We ran DFT (r2SCAN) on LiMgMn2GeAs (space group P4mm) and found that its formation energy from the elements is -0.49 eV atom⁻¹.
We ran DFT (r2SCAN) on V₄TiC (space group P4/nmm) and found that its largest local moment is 1.13 μB, its spontaneous magnetization is 0.00 T, its unsigned degree of spin polarisation at E_F is 0.00 % and its E(lowest non-FM order) − E(FM) is -38.6 meV per magnetic atom.
We ran r2SCAN+rVV10 on BiAgO₂ (001) (space group Pca2₁) and found that its specific surface energy is 0.71 J/m^2.
We ran r2SCAN+rVV10 on SrAgP (space group P63/mmc) and found that its net magnetization is 0.00 μB/atom.